Simulation summary

pyrochroite Mn(OH)2 [P-3m1] by r2SCAN+U+rVV10 → E_f -1.47 eV per atom; vs lab value: formation enthalpy -166.2 kcal/mol (298 K)
ReCl4 [C2] by r2SCAN+rVV10 → E_f -0.88 eV per atom
double perovskite Sr₂MgMoO₆ [I4/m] by DFT (PBE) → E_f -2.64 eV per atom
Na₃RuO₃ [Cmcm] by r2SCAN meta-GGA → E_f -1.35 eV per atom
Cs₂K₂AuSb [P6̄m2] by r2SCAN+rVV10 → E_f -0.45 eV per atom
Ca₂Hf₃O₈ [R3̄m] by HSE06 hybrid DFT → E_f -3.45 eV per atom
SrV₂O₆ [C2/m] by r2SCAN meta-GGA → E_f -2.81 eV per atom
Mg₂PdH₄ [I4̄2m] by r2SCANh → E_f -0.31 eV per atom
Sc₂CF₂ [P3̄m1] by r2SCAN+rVV10 → E_f -2.73 eV per atom
HfZn3Ga2 [P4/mmm] by r2SCAN meta-GGA → E_f -0.27 eV per atom
KMnO₂ [Cm] by r2SCAN+U+rVV10 → E_f -1.93 eV per atom
KAu(CN)₂ [R3̄] by r2SCAN meta-GGA → E_f -0.14 eV per atom
SrGe2 [Pnma] by r2SCAN+rVV10 → E_f -0.57 eV per atom
ScPtSi [I4₁md] by r2SCAN meta-GGA → E_f -1.11 eV per atom
HfCoNi2 [P63/mmc] by r2SCAN meta-GGA → E_f -0.35 eV per atom
NiCuSb₂ [P3̄m1] by r2SCAN meta-GGA → E_f -0.13 eV per atom
Cs₂MoBr₂Cl₄ [I4/mmm] by r2SCAN+U+rVV10 → E_f -1.63 eV per atom
Hf5Rh3 [P63/mcm] by r2SCAN meta-GGA → E_f -0.68 eV per atom
Si₂H₅Cl₂ [P1] by r2SCAN+D4 → E_f -0.31 eV per atom
MnCoB [Fmmm] by r2SCAN meta-GGA → E_f -0.22 eV per atom
MnTiN [P4/nmm] by r2SCAN meta-GGA → E_f -1.21 eV per atom
ScMgPt₂ [I4/mmm] by r2SCAN meta-GGA → E_f -1.13 eV per atom
CuPSe [C2/c] by r2SCANh → E_f -0.20 eV per atom
Sr₂FeRhO₆ [P6̄m2] by r2SCAN meta-GGA → E_f -2.02 eV per atom